Compound & Symmetry & Case & Theory & Remark & Result \\
\hline
(0001) surface of α-quartz (SiO2) with 9.7 geminal silanol groups per nm² & - & Zr atom (bonded to 4 Cl, and to 2 O of the surface) of intact adsorbed ZrCl4, coverage = 0.70/nm2 & r²SCAN on r²SCAN+rVV10 geometries & - & ground-state Bader charge of Zr 2.45 e; Zr Bader charge (core-hole state, incl. hole charge) 2.40 e; Bader electron gain ΔN of the adsorbate in response to core ionization (overestimates the transferred charge) 0.18 \\
hydroxylated monoclinic ZrO2(-111) surface (4.5 bridging OH/nm²) & - & surface Zr atom (bonded to 6 O, and to Cl of the adsorbate; 1.6 Å below the adsorbate-free surface's top heavy atom) beside the adsorbed product of the step O-HfCl3* + H2O → O-HfCl2(OH)* + HCl (earlier: HfCl4 binds at O-H and loses Cl as HCl), coverage = 0.75/nm2 & r²SCAN on r²SCAN+rVV10 geometries & the product may have lower forms & ground-state Bader charge of Zr 2.63 e; Zr Bader charge (core-hole state, incl. hole charge) 2.69 e \\
clean (100) surface of silicon with p(2×2) ordering of buckled dimers & - & Zr atom (bonded to 3 N and 5 C, and to Si of the surface) of intact adsorbed ZrCp(NMe2)3, coverage = 0.85/nm2 & r²SCAN on r²SCAN+rVV10 geometries & partly dissociated, with a bond stretched by over 18% & ground-state Bader charge of Zr 2.15 e \\
hydroxyl-terminated α-Al2O3(0001) at a bridging OH coverage of 15.3 nm⁻² & - & Zr atom (bonded to 4 F, and to 3 O of the surface) of intact adsorbed ZrF4, coverage = 0.73/nm2 & r²SCAN on r²SCAN+rVV10 geometries & - & ground-state Bader charge of Zr 2.78 e; Zr Bader charge (core-hole state, incl. hole charge) 2.91 e; Bader electron gain ΔN of the adsorbate in response to core ionization (overestimates the transferred charge) 0.33 \\
AlAs & F-43m, No. 216 & Zr substituting for Al at an intrinsic stacking fault (ISF) on (111), charge state +1 & DFT (r2SCAN) & - & zirconium Bader net charge at the nearest site to the fault plane 1.80 e; nearest-neighbour distance of Zr at the site closest to the fault plane 2.597 Å; zirconium Bader net charge away from the fault (bulk-like site) 1.80 e; shortest interatomic distance to Zr at a site far from the fault 2.594 Å \\
ordered Hf0.5Zr0.5O2 & Pc, No. 7 & Pt_{Hf}, polar orthorhombic phase, alternating Hf/Zr (001) layers, charge state -2 & DFT (r2SCAN) & - & net atomic charge from Bader analysis for one Zr atom 3.1 Å from the center of the defect 2.65 e; net atomic charge from Bader analysis for one O atom 3.3 Å from the center of the defect -1.25 e; net atomic charge from Bader analysis for one O atom 3.4 Å from the center of the defect -1.35 e; net atomic charge from Bader analysis for one Zr atom 3.4 Å from the center of the defect 2.65 e; net atomic charge from Bader analysis for one O atom 3.5 Å from the center of the defect -1.34 e; net atomic charge from Bader analysis for one O atom 3.6 Å from the center of the defect -1.32 e \\
RuAl & Pm-3m, No. 221 & zirconium replacing aluminum at the fault corresponding to the peak of the [001](110) GSFE curve & DFT (r2SCAN) & this method probably overstates the magnetism & zirconium Bader net charge at the nearest site to the fault plane 1.60 e; nearest-neighbour distance of Zr at the site closest to the fault plane 2.517 Å; zirconium Bader net charge away from the fault (bulk-like site) 1.59 e; shortest interatomic distance to Zr at a site far from the fault 2.66 Å \\
gaseous tetraethoxozirconium (Zr(OEt)4) & - & Zr atom (bonded to 4 O), isolated molecule & r²SCAN on r²SCAN+rVV10 geometries & - & ground-state Bader charge of Zr 2.60 e; Zr Bader charge (core-hole state, incl. hole charge) 2.64 e \\